| Crystal | Space group | Case | Theory | Remark | Result |
|---|---|---|---|---|---|
| Ta8Cu7Hg2 | I4/mmm, no. 139 | - | r2SCAN meta-GGA | - | net magnetic moment μ 0.0 μ_B/atom |
| Ru3Ir2ZnSi4 | C2/m, no. 12 | - | a learned potential, quasi-harmonic to first order, on a structure that the potential relaxed and DFT didn't | - | orientationally averaged coefficient of linear thermal expansion α at 300 K from a machine-learned interatomic potential 8.8 ppm/K; average linear CTE (300–1000 K, MLIP) 9.4 ppm/K; MLIP-predicted mode-averaged Gruneisen parameter at T = 300 K 2.36; thermal pressure coefficient αK_T at 300 K (MLIP) 6.95 MPa/K |
| CaSb2O4 | P42/mbc, no. 135 | (201) surface plane | r2SCAN meta-GGA | - | surface energy γ 0.4 J m⁻² |
| layered Li2MnO3 | - | - | r²SCAN+rVV10 | - | G 95 GPa; elastic modulus (E) 229 GPa |
| Co2FeAl | P4/mmm, no. 123 | - | r2SCAN meta-GGA | - | G 120 GPa; elastic modulus (E) 300 GPa |
| Al2Nb6O11 | P-3m1, no. 164 | (0001) surface plane | r2SCAN meta-GGA | - | E_vac − E_VBM 4.0 eV |
| CdZn15 | P-6m2, no. 187 | (0001) surface plane | RPBE | relaxed again to a c axis 8% longer than its try's | H adsorption energy (RPBE) 0.73 eV |
| NiPd2Te2 | Ibam, no. 72 | - | r2SCAN meta-GGA | - | G 27 GPa; elastic modulus (E) 74 GPa |
| V2OsB2 | Pmmn | - | r2SCAN meta-GGA | - | formation energy per atom -0.7 eV/atom |
| Sr2LaTaO6 | P21/c, no. 14 | (100) surface plane | RPBE | - | H adsorption energy (RPBE) 0.92 eV |
| CaZn2P2 | P-3m1, no. 164 | (0001) surface plane | r2SCAN meta-GGA | - | surface energy γ 0.6 J m⁻² |
| GaRhSiO5 | Pnnm, no. 58 | - | r2SCAN meta-GGA | - | bulk elastic modulus 166 GPa |
| Lu2O3 | R-3c | (11-23) surface | r2SCAN meta-GGA | - | surface energy γ 1.7 J m⁻² |
| Mg6GaO8 | Fm-3m, no. 225 | - | r2SCAN meta-GGA | - | D_calc 3.87 g/cc; energy above the lowest-energy combination of other phases 105 meV per atom; E_coh 5.02 eV/atom; DOS at the Fermi level 0.26 per eV per atom |
| In4GaAs5 | I-4 | - | r²SCAN+rVV10 | - | net magnetic moment μ 0.0 μ_B/atom |
| barium monosilicide | Cmcm, no. 63 | - | r2SCAN meta-GGA | - | net magnetic moment μ 0.0 μ_B/atom |
| TlInUS3 | Cmcm | - | HSE06 hybrid DFT | - | theoretical lowest direct bandgap 0.90 eV |
| Sr6Zn3Ga2Sn2Se16 | I213 | - | r²SCAN+rVV10 | - | D_calc 4.98 g/cc; energy above the lowest-energy combination of other phases 29 meV per atom; E_coh 3.87 eV/atom |
| NbO2Br | Pnma | - | r²SCAN+rVV10 | - | formation energy per atom -2.4 eV/atom |
| NaSn2I5 | Cmcm, no. 63 | - | r2SCAN meta-GGA | - | net magnetic moment μ 0.0 μ_B/atom |
| LiCd4Zn6InS12 | P2/m, no. 10 | - | r²SCAN+rVV10 | - | D_calc 4.31 g/cc; energy above the lowest-energy combination of other phases 48 meV per atom; E_coh 3.25 eV/atom |
| Sr2Nb5O9 | P4/mmm, no. 123 | (001) surface plane, slab: large | RPBE | - | H adsorption energy (RPBE) -0.79 eV |
| Ca2ErTaO6 | Pc | - | HSE06 hybrid DFT | 4f levels left out | theoretical band gap 6.2 eV |
| AgMnTeO6 | P-31c, no. 163 | - | r2SCAN meta-GGA | - | formation energy per atom -1.2 eV/atom |